{"formula": "m-HfO2", "case": "W at the Hf position neighboring a vacant O site, charge state +2, S = 1, O site with 3 Hf neighbors at 2.08 Å on average, approximate C1 symmetry", "xc": "HSE", "net unpaired spin on all hafnium atoms combined [electrons]": 0.13, "net unpaired spin on all oxygen atoms combined [electrons]": 0.48, "net unpaired spin on all tungsten atoms combined [electrons]": 1.39}